Simulation summary

With HISS, we obtain for the molecular H2 interstitial defect in amorphous GaZnO (Ga/Zn = 5/1) (Fermi level at the conduction band minimum, against H2 gas) (remark: a learned potential made the glass; not checked against measurements) a site-to-site standard deviation of the formation energy E_f of undissociated H2 beside voids (charge 0) of 0.10 eV.

Calculations on an interstitial H2 molecule in amorphous In-Ga oxide (In:Ga = 1:2) (Fermi level at the conduction band minimum, against H2 gas) with HISS (remark: a learned potential made the glass; not checked against measurements) yield a site-to-site standard deviation of the formation energy E_f of undissociated H2 beside voids (charge 0) of 0.11 eV.

Calculations on a single H2O inserted into amorphous In-Ga-Zn oxide (1:2:1 cation ratio) as an intact molecule or an OH pair (Fermi level at the conduction band minimum, against water vapour) with HSE06 (relaxed in HSE06) (remark: a learned potential made the glass; not checked against measurements, and a related check on crystals missed; without dispersion) yield a standard deviation over sites beside voids of the formation energy (charge 0, as two hydroxyls) of 0.28 eV and a standard deviation over sites beside voids of the formation energy (charge 0, as a whole molecule) of 0.20 eV.

Calculations on the interstitial N2 molecule in InGaZnO4 (amorphous, low density, 4.75 g/cm³) (Fermi level at the conduction band minimum, against N2 gas) with DD-PBE0 (remark: a learned potential made the glass; not checked against measurements; without dispersion) yield a standard deviation of the formation energy across sites adjacent to voids in charge state 0 of 0.05 eV.

Calculations on an interstitial H2 molecule in amorphous In-Ga-Zn oxide (In:Ga:Zn = 5:1:6) (Fermi level at the conduction band minimum, against H2 gas) with r2SCAN (remark: a learned potential made the glass; not checked against measurements) yield a site-to-site standard deviation of the formation energy E_f of undissociated H2 beside voids (charge 0) of 0.13 eV.

With DD-PBE0, we obtain for the molecular O2 interstitial defect in amorphous InZnO (In/Zn = 1/3) (Fermi level at the conduction band minimum, against O2 gas) (remark: a learned potential made the glass; not checked against measurements, and a related check on crystals missed; without dispersion) a standard deviation of the formation energy across sites adjacent to voids in charge state 0 of 0.46 eV, a standard deviation of the formation energy across sites adjacent to voids in charge state -1 of 0.32 eV and a standard deviation of the formation energy across sites adjacent to voids in charge state -2 of 0.21 eV.

Calculations on an interstitial H2 molecule in amorphous In2O3 (Fermi level at the conduction band minimum, against H2 gas) with HISS (remark: a learned potential made the glass; not checked against measurements) yield a site-to-site standard deviation of the formation energy E_f of undissociated H2 beside voids (charge 0) of 0.07 eV.

Calculations on the molecular O2 interstitial defect in amorphous InZnO (In/Zn = 1/2) (Fermi level at the conduction band minimum, against O2 gas) with r2SCAN (remark: a learned potential made the glass; not checked against measurements, and a related check on crystals missed; without dispersion) yield a standard deviation of the formation energy across sites adjacent to voids in charge state 0 of 0.28 eV, a standard deviation of the formation energy across sites adjacent to voids in charge state -1 of 0.31 eV and a standard deviation of the formation energy across sites adjacent to voids in charge state -2 of 0.31 eV.